MgZnSi2P4 in I-4 was studied in Boltzmann equation in the hybrid HSE06, where its fractional contribution of the wave-like channel to κph at T = 300 K (BTE, HSE06 force constants) equals 0.58 %, its κL,max/κL,min at 300 K (HSE06, BTE) equals 1.00, its lowest principal lattice thermal conductivity (LTC) at 300 K from an HSE06 phonon BTE calculation equals 19.54 W/(m K), its average phonon linewidth-to-frequency ratio at 300 K from the Boltzmann transport equation with HSE06 equals 0.69 % and its directionally averaged HSE06 κL at 300 K equals 19.55 W/(m K). Ta3Al in Cmcm was studied in r²SCAN, for the best-conducting or the mean polarisation (remark: above a zero of ε1 at 0.32 eV that is too damped to count), where its lowest plasmon energy for the electric field along the most conductive direction or averaged over directions equals 20.80 eV. Ba2Ta2O7 in Cmcm was studied in r²SCANh, of the electrons alone, at long wavelengths, where its birefringence equals 0.110 and its refractive index equals 2.033. Ni5Ge in P4/mmm was studied in r2SCAN (remark: the magnetic order is undecided), where its largest site-resolved magnetic moment equals 0.97 Bohr magnetons, its magnetization equals 0.37 T, its spin polarization ratio at the Fermi energy (absolute value) equals 76 % and its E(lowest non-FM order) − E(FM) equals 2 meV per magnetic atom.